DFT results

r2SCAN+rVV10//rev-vdW-DF2 predicts that the reaction H2* → 2 H* on Ru(10-15) precovered with 1.8 chd per nm² (1.69 nm² cell, chd: 1,3-cyclohexadiene) (remark: the same calculation in rev-vdW-DF2 missed its lab check on clean surfaces' barriers) has a reverse activation barrier from the separately adsorbed products of 0.81 eV and an energy of the transition state relative to the gas-phase reactant of -0.71 eV.